{"formula": "antimony(III) sulfide", "sg": "I-43d, #220", "xc": "r2SCAN", "net magnetization [μB/atom]": 0.00}
{"formula": "VMnB", "sg": "Pnma, #62", "xc": "r2SCAN", "net magnetization [μB/atom]": 0.39}
{"formula": "Mn2FeAs", "sg": "Cmcm, #63", "xc": "r2SCAN", "ΔEf [eV per atom]": -0.24}
{"formula": "Cu3O4", "sg": "P21/c, #14", "xc": "HSE06", "ΔEf [eV per atom]": -0.40}
{"formula": "Na2GeO3", "sg": "C2/m", "lab value": "Na2GeO3 (orthorhombic, Cmc21): density 3.31 g/cm³", "xc": "r²SCANh", "theoretical min. direct gap [eV]": 5.19, "mass per unit volume [g/cm^3]": 4.48}
{"formula": "RbO4", "sg": "I-42m", "xc": "r2SCAN", "remark": "the magnetic order is undecided", "largest local moment [μ_B]": 0.22, "saturation magnetic polarisation Js [T]": 0.11, "Fermi-level spin polarization magnitude [%]": 100, "energy of the lowest non-ferromagnetic order relative to the ferromagnetic state [meV per magnetic atom]": 0.0}
{"formula": "RuPdGa2", "sg": "Fm-3m, #225", "xc": "r2SCAN", "mass per unit volume [g/cm^3]": 10.38, "energy of cohesion [eV per atom]": 4.47, "density of states at the Fermi level [per eV per atom]": 0.41}
{"formula": "LiTlF4", "sg": "Cmmm, #65", "xc": "HSE06", "theoretical band gap [eV]": 4.36}
{"formula": "alpha-CaAlF5", "sg": "C2/c", "xc": "r2SCAN", "bulk modulus [GPa]": 85}
{"formula": "chalcopyrite ZnSiP2", "sg": "I-42d", "lab value": "formation enthalpy -123.9 kJ/mol", "xc": "r²SCAN+rVV10", "ΔEf [eV per atom]": -0.40}
{"formula": "NiPd2Cl6", "sg": "C2/m, #12", "xc": "r²SCAN+U", "volume per atom [Å³/atom]": 22.5}
{"formula": "CuCrF6", "sg": "R-3, #148", "case": "start: HSE06", "xc": "DFT (HSE06)", "HSE06 starting-point band gap for G0W0 [eV]": 1.72}
{"formula": "rock-salt yttrium bismuthide", "sg": "Fm-3m, #225", "xc": "PBE", "net magnetization [μB/atom]": 0.00}
{"formula": "sodium yttrium bromide", "sg": "P21/c, #14", "xc": "r²SCAN+rVV10", "mass per unit volume [g/cm^3]": 3.69, "decomposition energy ΔEd (compound minus competing phases) [meV/atom]": 7, "energy of cohesion [eV per atom]": 3.59}
{"formula": "thallium antimony sulfide", "sg": "P-1, #2", "case": "no spin", "xc": "r²SCAN+rVV10", "ΔEf [eV per atom]": -0.40}
{"formula": "In2Al3SbAs4", "sg": "C2", "xc": "HSE06", "theoretical band gap [eV]": 1.67}